Computed values

- bare C54-phase TiSi2(001), reaction [C4H7O]* + Hf(NMe2)4 → NMe2* + [C4H7O]Hf(NMe2)3* (Hf(NMe2)4 = tetrakis(dimethylamido)hafnium) at a full inhibitor layer of butanal (bound by butanal → C4H7O* + H*; 3.8 per nm²), less one molecule per cell,, supercell area 1.57 nm², p_gas = 10 Pa: transition-state theory on r2SCAN+rVV10 (remark: not checked against measurements; an unconfirmed saddle; the slab has a lower form; with estimated vibrations) log10 of the prefactor of the reaction from the adsorbed state in s⁻¹ at 250 °C 8.1, log10 of the first-order rate constant for reaction of the adsorbed species, in s⁻¹, at 250 °C -3.1
- H-passivated Ge(111) surface with one H bonded to each top-layer Ge, band of the symmetric Hf-Cl stretch of Cl bonded to Hf (one mode per cell) at the reacting site after the step Ge-H* + HfCl4 → Ge-HfCl3* + HCl, 1.2 nm² surface cell: DFT (PBEsol) (remark: not checked against measurements; the product may have lower forms) absolute IR intensity A per cell (E-field perpendicular to the surface) 12 km/mol
- amorphous HfO2 with 6.7 OH per nm², reaction O-H* + HfI4 → O-HfI3* + HI at a full inhibitor layer of bis(dimethylamino)dimethylsilane (bound by SiMe2(NMe2)2 + H* → SiC4H12N* + C2H7N; 1.7 per nm²), 1.19 nm² cell, gas at 10 Pa: transition-state theory on HSE06-D3(BJ)//r2SCAN+rVV10 (remark: not checked against measurements; an unconfirmed saddle; one patch of a glass that a learned potential made; other bonds change too; with estimated vibrations) log10(k_−1/s⁻¹) for the reverse step at 250 °C -4.1, base-10 logarithm of the reactive sticking coefficient, 250 °C 0.0
- Nb on Al's site in a stack of amorphous Al2O3 between Mo(110) electrodes with 6.2 more O per nm², 2.1 Å from the electrode's outer plane at interface 1, at a site bonded to 5 O, 8.9×10¹³ per cm²: LAK (remark: one site in one model; only its sign was checked against measurements) change in electron barrier height, ΔΦ_B,n (positive = higher EWF) 0.09 eV
- Al,Ta-codoped polar orthorhombic ZrO2 (Pca2₁) with 3.12% Al and 3.12% Ta on the cation sites, zero pressure, one Zr30AlTaO64 SQS: DFT (r2SCAN) (remark: not checked against measurements) Hill bulk modulus, B_H 194 GPa, VRH shear modulus 101 GPa
- alpha-quartz SiO2, C-Li pair (C_O–Li_i), charge 0, C1 symmetry, local vibrational mode: the 2nd highest of 2 found about its light atoms, in a phonon gap: PBEsol at r2SCAN's lattice (remark: its lab check passed, but had no case like this; further local modes may be missing; may lie within the host's longitudinal optical band) harmonic frequency 889 1/cm
- elementary step SiH3SiH2* → SiH3* + SiH2* on Ni-terminated δ-phase Ni2Si(100) (b < a < c setting): optB88-vdW//rev-vdW-DF2 (remark: not checked against measurements; a bond is so stretched that an adsorbate may be little more than its pieces) ΔE of reaction with adsorbates at infinite separation -0.21 eV
- the reaction CH3N* → CH3* + N* on Ni(111): rev-vdW-DF2 breaking C-N bond distance at the TS 1.99 angstrom, magnitude of the imaginary vibrational wavenumber at the saddle point, slab kept rigid 424 1/cm, net Bader charge of the adsorbate at the transition state -0.68 e, ΔE_ZPE‡ for the forward reaction -0.10 eV
- Σ = 17 [1-10](223) symmetrical tilt boundary in diamond cubic silicon: DFT (r2SCAN) (remark: not checked against measurements) energy per unit area to cleave the defect-free crystal along the boundary planes 3.04 J/m2
- amorphous form of In2O3, O atom (bonded to 4 In at 2.18 to 2.22 Å), non-defective cell, melt-quench realization 1: LAK on r2SCAN geometries (remark: such values missed their lab check; a learned potential made the glass; the sign means little, as η is near 1) C_Q(¹⁷O) -1.72 MHz
- reaction HF + SiH2(OH)(SiH2SiH3) → SiH2F(OH) + Si2H6 in aqueous solution, undissociated species, c = 1 mol/L, pure H2O as implicit solvent only: DLPNO-CCSD(T)/CBS//B3LYP-D4 plus ωB97M-V/SMD solvation (remark: checked against only a few measurements; the continuum hydrates HF too weakly) reaction Gibbs energy Δ_rG at 25 °C -144.2 kJ mol⁻¹
- SiH(CO)⁻ + H dissociation channel of electron attachment to an isolated SiH2(CO) molecule: CCSD(T)//ωB97X-D3(BJ) (remark: not checked against measurements) thermochemical onset at 0 K 1.43 eV
- Pd-for-Ta substitution in amorphous TaN, averaged over sites: PBEsol on r2SCAN geometries (remark: not checked against measurements; a learned potential made the glass; some hops differ from the host atom's; some hops end in hardly any well; only 2 sites gave a value; sites were chosen for an easy hop of the host's atom) vacancy-assisted diffusion activation energy measured from the Ta self-diffusion value (difference of migration barriers, less the binding to the vacancy) -1.74 eV
- c-BAs, Ti substituting for B (Ti_B), uncharged, 1 unpaired e⁻, titanium relaxed to a quasi-interstitial position beside the vacated site: PBEsol (partly with r2SCAN force constants) + T-matrix (remark: not checked against measurements; leaves out scattering by the defect's spin or reorientation; rough, as its electronic state depends on the k-points; sensitive to a small gap between the defect's levels) resonance frequency for phonon scattering 2.3 THz
- BN [F-43m], interstitial Cu: hybrid DFT (HSE06) (remark: a lower state may be missing; not converged with the cell's size; less sure for a partly filled d or f shell; the host's gap may be too narrow; this method missed its lab check) transition level (+/−) above E_v 4.05 eV, transition level (+/−) below E_c 1.74 eV
- atomic Cl adsorbed on Mo/N-terminated β-Mo2N(001): detailed balance with unit sticking on rev-vdW-DF2 (remark: this method missed its lab check on binding energies) log₁₀ of the desorption rate coefficient in s⁻¹ at 200 °C -30.5, log₁₀ of the desorption rate coefficient in s⁻¹ at 300 °C -22.7, log₁₀ of the desorption rate coefficient in s⁻¹ at 400 °C -17.3